DFT results

* BaSeS in Cmcm, neutral Ba vacancy defect, supercell size: 30 atoms, reference: pure elements: r2SCAN+D4 (remark: doubtful: it includes the strain energy of another functional's geometry) defect formation energy 6.1 eV
* Ca2ZrO4 in Pbam, (100) surface, 8.5 Å film: r²SCAN surface energy 1.5 J/m2
* Sn₄Ru in Ccce: PET-OMAD-S (machine-learned potential) volume 23 Å³/atom
* La₃Ba₅S₈ in R3̄m, Br dopant on a S site (next to 4 Ba and 2 La), sublattice concentration 1/16: HSEsol density of states within about 0.4 eV of the Fermi level 0.305 states/eV per atom
* Pb2O3 in R-3, (11-20) surface, 5.8 Å film: GGA-PBEsol ionization energy 5.6 eV
* FeZr₅HfAs₂ in Amm2: PET-OMat-S (machine-learned potential) transverse speed of sound in a polycrystal 2.728 km/s, elastic Debye temperature 337.4 K
* (0001)-oriented Co₂Si₃ surface in P3̄m1, film thickness 4.6 Å: HLE17 (remark: doubtful: a missing or small moment may come from starting with too little spin, or none) density of states within about 0.2 eV of the Fermi level 0.662 states/eV per atom
* LaFeCN in P4/nmm, (100) surface, 9.0 Å film: HSE theoretical band gap 0.0 eV
* Cu₃Ba₄ in C2/m: GGA-PBEsol elastic Debye temperature 133.9 K
* Pb₇Se₅Te₂ in C2/m, neutral Se vacancy defect (site 3 of 3), supercell size: 42 atoms, reference: pure elements: GGA-PBEsol defect formation energy 2.2 eV
* YTi2Pd9 in P4/mmm, Pt substituting for Pd (site 4 of 4), 1 in 18: PET-OMAD-S (machine-learned potential) substitution energy -0.3 eV
* CuNb₂C in P6₃/mmc, neutral Nb vacancy defect, supercell size: 32 atoms, reference: pure elements: r2SCAN+D3(BJ)-ATM defect formation energy 3.6 eV